Computed values

Compound & Symmetry & Case & Functional & Result \\
\hline
TiMo3S5Se3 & P3m1 & - & rVV10 & volume 19.7 Å³/atom \\
KAlS2 & C2 & - & PBEsol & bulk modulus 17 GPa \\
rhombohedral Be1 Se1 Te3 Zn3 & R3m & - & GW (G₀W₀@HSE06) & computed smallest direct gap 2.404 eV \\
tetragonal K1 La1 O6 Zr2 & P4/mmm & - & PBEsol & electron effective mass 0.56 m_e \\
orthorhombic Nb1 Pd4 Ta1 & Pmmm & - & PBEsol & volume 15.3 Å³/atom \\
orthorhombic Cd1 N1 Zr3 & Pmmm & fixed MgZr3N cell & r2SCAN+rVV10 & density of states within about 0.2 eV of the Fermi level 0.576 states/eV per atom \\
MgZrIrTl & F-43m & - & SCAN & hole mass (harmonic mean over directions) 0.480 m_e \\
rhombohedral Al3 In2 N5 & R3m & pressure: 20 GPa & DSH+SOC & computed band gap 2.81 eV \\